r2SCAN predicts that Mg2PdAl in P4/mmm, tetragonal (uniaxially strained by -1.2% along [100]) has a D(E) averaged from about 0.2 eV below to about 0.2 eV above EF of 0.323 states/eV per atom, an average electron speed at the Fermi level of 9.486 10⁵ m/s, an E(ε) − E(0) of 0.392 meV per atom and a σ (uniaxial, tension positive) of -0.395 GPa.
PET-OMat-S (machine-learned potential) predicts that Ta2W2Cu in I4/mmm, tetragonal has a formation enthalpy of 0.06 eV atom⁻¹.
PBEsol gives Cu2ZnGeS2Te2 in C2, monoclinic a G_Hill of 29.20 GPa, a VRH-averaged elastic modulus E of 76.69 GPa, a Poisson's ratio νH in the Hill approximation of 0.313, a polycrystalline longitudinal sound velocity of 4.415 km/s, a transverse sound velocity vt of the polycrystalline aggregate of 2.303 km/s and a Debye temperature ΘD from the average sound velocity of 273.6 K.
HSE06+D3(BJ) gives C3H9In in P42/n, tetragonal (P = 4.5 GPa) an electron band mass of 0.77 m0.
BEEF-vdW predicts that CCl3F3Si in C2/m, monoclinic (remark: doubtful) has a hole effective mass mh* harmonically averaged over directions of 3.181 m0.
PET-MAD-S 1.6 (machine-learned potential) predicts that Ta3WS6 in R3, rhombohedral has a mean atomic volume of 17.4 Å3/atom.
BEEF-vdW predicts that Er2NO in R-3m (remark: not the ground state) has a theoretical electronic band gap of 0.00 eV.
HISS+SOC predicts that Ca2Pt2Hg in Immm, orthorhombic (with the lattice vectors of Ca2Pt2Zn) has a D(E) averaged from about 0.2 eV below to about 0.2 eV above EF of 0.321 states/eV per atom.